DFT results

Formula & Space group & System & Method & Result \\
\hline
Ca3S2Se(11-20) & P-6m2 & 10.0 Å thick film & DFT-r2SCAN & ⟨dNN⟩ 2.756 Å; height difference between the highest and lowest nuclei in the film 8.418 Å; shortest interatomic contact 2.660 Å \\
Pb4S3Se & R-3m & (11-20) surface, 10.7 Å film & DFT-PBE & ⟨dNN⟩ 2.840 Å; height difference between the highest and lowest nuclei in the film 8.707 Å; shortest interatomic contact 2.748 Å \\
IrPtSi2(010) & P2_1/m & 5.3 Å thick film & DFT-PBEsol & ⟨dNN⟩ 2.353 Å; height difference between the highest and lowest nuclei in the film 3.423 Å; shortest interatomic contact 2.317 Å \\
In(001) & Cmce & 10.1 Å thick film & DFT-PBEsol & ⟨dNN⟩ 2.983 Å; height difference between the highest and lowest nuclei in the film 7.904 Å; shortest interatomic contact 2.959 Å \\
FeCoB2(100) & Pmn2_1 & 7.5 Å thick film & DFT-PBEsol & ⟨dNN⟩ 1.925 Å; height difference between the highest and lowest nuclei in the film 5.903 Å; shortest interatomic contact 1.789 Å \\
In3Al2As2Sb3(100) & Imm2 & 8.9 Å thick film & DFT-PBE & ⟨dNN⟩ 2.660 Å; height difference between the highest and lowest nuclei in the film 7.669 Å; shortest interatomic contact 2.460 Å \\
CrTaO4(100) & Cmmm & 13.0 Å thick film & DFT-PBE & ⟨dNN⟩ 1.924 Å; height difference between the highest and lowest nuclei in the film 12.37 Å; shortest interatomic contact 1.830 Å \\
PdTe & - & (11-20) film, about 10 Å thick, with Pt for the outermost Pd & DFT-PBE & ⟨dNN⟩ 2.728 Å; thickness t measured between outermost atomic centres 8.595 Å; distance from a substituted site to the nearest host atom in the film 2.680 Å \\
Ni3Sn(0001) & P6_3/mmc & 6.3 Å thick film & DFT-PBEsol & ⟨dNN⟩ 2.525 Å; height difference between the highest and lowest nuclei in the film 4.502 Å; shortest interatomic contact 2.499 Å \\
α-quartz GeO2 & P3121 & (0001) surface, 5.6 Å film & DFT (LDA) & ⟨dNN⟩ 1.688 Å; height difference between the highest and lowest nuclei in the film 4.522 Å; shortest interatomic contact 1.623 Å \\
Ru2PAs(100) & Pmn2_1 & 6.4 Å thick film & DFT-PBEsol & ⟨dNN⟩ 2.315 Å; height difference between the highest and lowest nuclei in the film 5.230 Å; shortest interatomic contact 2.216 Å \\
TiMo5 & P2/m & (100) surface, 8.2 Å film & DFT-PBEsol & ⟨dNN⟩ 2.564 Å; height difference between the highest and lowest nuclei in the film 6.803 Å; shortest interatomic contact 2.443 Å \\
CdCl2 & P-4m2 & sheet, 1 layer & PBE+D3(BJ) & ⟨dNN⟩ 2.499 Å; thickness t measured between outermost atomic centres 3.035 Å; lattice constant a 3.971 Å \\
TiVSi2 & Cmmm & (010) surface, 8.4 Å film & DFT-PBEsol & ⟨dNN⟩ 2.511 Å; height difference between the highest and lowest nuclei in the film 6.473 Å; shortest interatomic contact 2.487 Å \\
MnP-type NiSi & Pnma & (001) surface, 5.6 Å film & DFT-PBE & ⟨dNN⟩ 2.254 Å; height difference between the highest and lowest nuclei in the film 4.163 Å; shortest interatomic contact 2.235 Å \\
NiO & P42/mmc & (101) surface, 9.7 Å film & DFT-PBEsol & ⟨dNN⟩ 1.831 Å; height difference between the highest and lowest nuclei in the film 8.400 Å; shortest interatomic contact 1.766 Å \\